Calculated properties

[HSE06 on r2SCAN+rVV10 geometries] scandium-doped wurtzite AlN (27.1% of cation sites), (0001) film, εxx = εyy = -1%, single SQS cell (Al35Sc13N48), lowest unconstrained switching pathway found, 48 f.u. switched: calculated band gap (at the transition state) = 4.32 eV